compound	symmetry	theory	result
Sr2Pd4In3Ga	P-4m2	DFT-r2SCAN	principal EFG component V_zz at the Sr site -0.46 ×10²¹ V/m²; η of the EFG at Sr 0.17; magnitude of the Sr quadrupole coupling constant 3.41 MHz; highest NQR transition frequency for Sr 0.567 MHz; principal EFG component V_zz at the Ga site 2.97 ×10²¹ V/m²; η of the EFG at Ga 0.00
monoclinic La2Ni3Zn2	C2/m	DFT-r2SCAN	principal EFG component V_zz at the La site -2.79 ×10²¹ V/m²; η of the EFG at La 0.47; magnitude of the La quadrupole coupling constant 13.9 MHz; highest NQR transition frequency for La 2.91 MHz; principal EFG component V_zz at the Zn site 10.3 ×10²¹ V/m²; η of the EFG at Zn 0.66
trigonal tripotassium sodium diselenate	-	DFT-r2SCAN	principal EFG component V_zz at the Na site -0.22 ×10²¹ V/m²; η of the EFG at Na 0.00; magnitude of the Na quadrupole coupling constant 0.545 MHz; highest NQR transition frequency for Na 0.273 MHz; principal EFG component V_zz at the Se site -2.86 ×10²¹ V/m²; η of the EFG at Se 0.00
monoclinic Li4ScSbO6	C2	DFT-r2SCAN	principal EFG component V_zz at the Sc site 1.72 ×10²¹ V/m²; η of the EFG at Sc 0.13; magnitude of the Sc quadrupole coupling constant 9.14 MHz; highest NQR transition frequency for Sc 1.96 MHz; principal EFG component V_zz at the Sb site -1.25 ×10²¹ V/m²; η of the EFG at Sb 0.71